Simulation summary

r²SCAN + T-matrix and Boltzmann transport gives the point defect Ca_Ge in zinc blende GeSi (space group No. 216) (ordered model, charge -2, Ca relaxed off the site, no free-carrier scattering) (remark: this method missed its lab check on dopants that give free carriers; the real, disordered material conducts heat much less well; rough, as an atom is too loosely held to be harmonic) a lattice thermal conductivity at 300 K (1e17 defects/cm³) of 126 W/(m K), a lattice thermal conductivity at 300 K (1e18 defects/cm³) of 113 W/(m K), a lattice thermal conductivity at 300 K (1e19 defects/cm³) of 72.6 W/(m K) and a lattice thermal conductivity at 300 K (1e20 defects/cm³) of 28.7 W/(m K). HSE06 (partly with r²SCAN force constants) + T-matrix and Boltzmann transport predicts that the point defect Be_C in zinc blende silicon carbide (charge +4, Be relaxed off the site, like an interstitial beside a vacancy, no free-carrier scattering, 1e20 defects/cm³) (remark: the same calculation in r2SCAN missed its lab check on dopants that give free carriers; the defect's scattering is probably a little low; may not be converged in the phonon mesh; from a small supercell, whose images affect the defect strongly) has a lattice thermal conductivity at 300 K (free paths limited by boundaries to 20 nm) of 27.8 W/(m K), a lattice thermal conductivity at 300 K (free paths limited by boundaries to 100 nm) of 56.6 W/(m K) and a lattice thermal conductivity at 300 K (free paths limited by boundaries to 1000 nm) of 99.3 W/(m K). PBEsol (partly with r²SCAN force constants) + T-matrix and Boltzmann transport gives the point defect Liᵢ in β-silicon nitride (space group No. 176) (charge +1, no free-carrier scattering, averaged over directions) (remark: the same calculation in r2SCAN missed its lab check on dopants that give free carriers; the defect's scattering is probably a little low; this method makes the pure crystal's conductivity far too high; rough, as an atom is too loosely held to be harmonic) a lattice thermal conductivity at 300 K (1e17 defects/cm³) of 163 W/(m K), a lattice thermal conductivity at 300 K (1e18 defects/cm³) of 163 W/(m K), a lattice thermal conductivity at 300 K (1e19 defects/cm³) of 159 W/(m K), a lattice thermal conductivity at 300 K (1e20 defects/cm³) of 140 W/(m K) and a lattice thermal conductivity at 300 K (1e21 defects/cm³) of 84.1 W/(m K). PBEsol (partly with r²SCAN force constants) + T-matrix and Boltzmann transport gives the point defect W_B in boron nitride (BN) (space group No. 216) (neutral, 1 unpaired electron) (remark: the same calculation in r2SCAN missed its lab check; leaves out scattering by the defect's spin or reorientation; from a small supercell, whose images affect the defect strongly; the force constants are rough; sensitive to a small gap between the defect's levels) a lattice thermal conductivity at 300 K (1e17 defects/cm³) of 863 W/(m K), a lattice thermal conductivity at 300 K (1e18 defects/cm³) of 827 W/(m K), a lattice thermal conductivity at 300 K (1e19 defects/cm³) of 644 W/(m K), a lattice thermal conductivity at 300 K (1e20 defects/cm³) of 264 W/(m K) and a lattice thermal conductivity at 300 K (1e21 defects/cm³) of 54.2 W/(m K).